Task: estimate the a collision-limit estimate on ωB97M-V//PBE0-D3(BJ) result for the gas-phase reaction Fe(CO)4(NH3) → Fe(CO)3(NH3) + CO (remark: not checked against measurements; unsure, as CCSD(T) disagrees; a ground state's spin is unsure).
Answer: log10 of an upper bound on the high-pressure rate constant in s⁻¹ (200 °C) 9.1, log10 of an upper bound on the high-pressure rate constant in s⁻¹ (300 °C) 10.8 and log10 of an upper bound on the high-pressure rate constant in s⁻¹ (400 °C) 12.1

Q: What does rev-vdW-DF2 give for an ordered monolayer of the alcohol C12H26O (R-OH → RO* + H*, R = dodecyl, H* on a surface anion) on (-111) face of bare monoclinic HfO2 (remark: this kind of calculation missed its lab check; at one density or more, protons moved, so the layer isn't quite the equation's product)?
A: The packing density with the lowest energy per molecule (out of 2.29 and 4.58) is 2.29 molecules/nm².

Task: estimate the r2SCAN+rVV10 result for single aluminum atom on free-standing graphene with a triple vacancy (as adsorbed).
Answer: Bader charge of Al 2.34 e, Hirshfeld moment of Al 0.03 μB, net spin moment 1 μB and shortest Al-C distance 1.87 Å

Q: What does r2SCAN + T-matrix and Boltzmann transport give for Ti on C's site in 4H-SiC (P63mc) (4H polytype, hexagonal (h) C site, charge +2, Ti relaxed off the site, like an interstitial beside a vacancy, no free-carrier scattering, 1e20 defects/cm³) (remark: this method missed its lab check on dopants that give free carriers; the defect's scattering is probably a little low)?
A: The mean phonon-defect scattering rate from the force-constant change alone (2 THz) is 0.44 ns⁻¹, the mean phonon-defect scattering rate from the force-constant change alone (3 THz) is 2.7 ns⁻¹, the mean phonon-defect scattering rate from the force-constant change alone (4 THz) is 12 ns⁻¹, the mean phonon-defect scattering rate from the force-constant change alone (6 THz) is 160 ns⁻¹, the mean phonon-defect scattering rate from the force-constant change alone (8 THz) is 200 ns⁻¹ and the mean phonon-defect scattering rate from the force-constant change alone (12 THz) is 200 ns⁻¹.

Q: What does RPBE//r2SCAN+rVV10 give for the reaction SiH3* → SiH2* + H* (decomposition of an adsorbed fragment; the group's H moves to a surface Ge atom that is three or more bonds from its site, and its Si atom bonds to a surface Ge atom that is two bonds from its site) at the two atoms of one dimer (Ge-SiH3 and Ge-H) on otherwise clean Si(001)-2×1, with its top layer of Ge (2.36 nm² cell) (remark: r2SCAN+rVV10 missed its lab check on barriers; a state with two lone dangling bonds may have a lower, spin-polarized form)?
A: The activation barrier is 1.65 eV and the reverse barrier is 1.08 eV.

Task: estimate the ωB97X-D3(BJ) result for the prereactive complex in the gas-phase abstraction reaction of Ga(C2H5)3 with OH forming Ga(C2H4)(C2H5)2 and H2O (doublet spin state).
Answer: entropy at 298 K and 1 bar relative to the separated reactants -123.3 J/(mol K), Ga-O distance (additional bond between the two reactants) 1.82 Å, Ga-O Mayer bond order (additional bond between the two reactants) 1.07, total Hirshfeld charge on the first reactant's atoms 0.29 e and net spin population on the first reactant's atoms 0.97

Q: What does optB88-vdW//r2SCAN+rVV10 give for (dimethylamino)trimethylsilane adsorbed on α-cristobalite SiO2(101) surface with 4.9 Cl atoms per nm² (surface cell area 1.63 nm²) (remark: not checked against measurements)?
A: The molecular adsorption energy (negative if bound) is -0.58 eV.

Task: estimate the RPBE on rescaled r2SCAN geometries result for an added oxygen atom in amorphous Ta4N (in one cell, at the most stable site, with nearby atoms Ta 2.10, Ta 2.11, Ta 2.15, Ta 2.25, Ta 2.60 Å away, without zero-point energy) (remark: not checked against measurements; a learned potential made the glass).
Answer: solution energy at the most stable site (per atom, from triplet O2 gas) -3.55 eV

Q: What does HSE06 on r2SCAN geometries give for an In atom (bonded to 5 O at 2.07 to 2.22 Å) in amorphous InGaZnO4 of low density (5.53 g/cm³) (defect-free, quenched sample 3) (remark: such values missed their lab check, which had only other elements; a learned potential made the glass)?
A: The quadrupole coupling C_Q of ¹¹⁵In is -126 MHz.

Task: estimate the ωB97M-V//ωB97X-D3(BJ) result for dissociative ionization of gaseous GeCl3(NC4H8) by electron impact to give GeCl3, rearranged NC4H8⁺ and 2 outgoing electrons (ligand: pyrrolidino) (remark: not checked against measurements).
Answer: thermochemical threshold energy at 0 K 8.22 eV

Q: What does transition-state theory on rev-vdW-DF2//r2SCAN+rVV10 give for the reaction Mo(CO)6 → Mo(CO)5* + CO at a full inhibitor layer of 1-octanethiol (bound by OctSH + OH* → C8H17S* + H2O; 4.5 per nm²), less one molecule per cell, on amorphous Al2O3 film surface with an areal OH density of 7.2/nm² (1.11 nm² supercell, gas pressure 10 Pa) (remark: not checked against measurements; from a constrained structure, not a true saddle; one patch of a glass that a learned potential made; the final products' energy is unknown; the slab has a lower form; with estimated vibrations)?
A: The log10 of the net rate per site in s⁻¹, ignoring competing reactions (150 °C) is -48.1, the log10 of the net rate per site in s⁻¹, ignoring competing reactions (250 °C) is -39.0 and the log10 of the net rate per site in s⁻¹, ignoring competing reactions (350 °C) is -32.7.

Q: What does DFT-LDA give for ZrO2, tetragonal, S.G. P42/nmc (polar-phase (011) in-plane lattice, ε_∥ = -2%, this phase in its lowest-energy epitaxial orientation) (remark: not checked against measurements)?
A: The shortest edge of the pseudocubic cell is 5.011 Å, the middle edge of the pseudocubic cell is 5.011 Å and the longest edge of the pseudocubic cell is 5.109 Å.

Q: What does r2SCAN+rVV10 give for the etch step (*Si)(*SiH)SiF2 + HF(g) → (*Si)SiF3 + *SiH2 (HF breaking the Si-Si chain bond; once the site has reacted with 1 HF) on Si(110) with a monolayer of H (one on each outermost Si atom) (cell area 1.25 nm²) (remark: this method missed its lab check on barriers)?
A: The activation barrier (from the adsorbed state) is 1.17 eV, the transition-state energy (relative to the separated reactants) is 0.90 eV and the reverse barrier is 1.67 eV.

Q: What does r²SCAN give for polar orthorhombic (Pca21) Hf0.5Zr0.5O2 with La on 3.12% of the cation sites and F on 1.56% of the anion sites (stress-free, one quasi-random Zr16Hf15LaO63F cell, single domain, axis 1 the long one and 3 along the polarization as counted from fluorite) (remark: not checked against measurements)?
A: The piezoelectric constant d33 is -2.0 pm/V, the piezoelectric constant d31 is -4.3 pm/V, the piezoelectric constant d32 is -2.1 pm/V, the piezoelectric constant d15 is -3.9 pm/V, the piezoelectric constant d24 is 7.8 pm/V and the piezoelectric constant d33,f of a clamped film (along c) is -3.84 pm/V.

Q: What does transition-state theory on r2SCAN+rVV10 give for the reaction N-H* + Ru(acac)3 → N-Ru(acac)2* + Hacac (Ru(acac)3 = tris(acetylacetonato)ruthenium) at a full inhibitor layer of acetic acid (bound by AcOH + NH2* → C2H3O2* + NH3; 4.3 per nm²) on a-Si3N4 with 4.3 NH2/nm² and 4.3 NH/nm² (1.16 nm² supercell, gas pressure 10 Pa) (remark: not checked against measurements; crowded by its periodic images; from a constrained structure, not a true saddle; its edge-sharing tetrahedra may be unusually reactive; one patch of a glass that a learned potential made; the slab has a lower form; with estimated vibrations)?
A: The Arrhenius activation energy of the reaction from the adsorbed state (250 °C) is 3.79 eV, the log10 of the prefactor of the reaction from the adsorbed state in s⁻¹ (250 °C) is 11.6 and the log10 of the rate constant of the reaction from the adsorbed state in s⁻¹ (250 °C) is -24.9.

Task: estimate the PBEsol ΔSCF on r2SCAN geometries result for the N-N pair (N_i–N_i) in w-AlN (charge 0, atom: Al with 6 N at 1.86 to 2.31 Å, 1.9 Å from the defect) (remark: such values missed their lab check, which had only other elements).
Answer: core-level Al 2p binding-energy shift (relative to the perfect crystal) 0.14 eV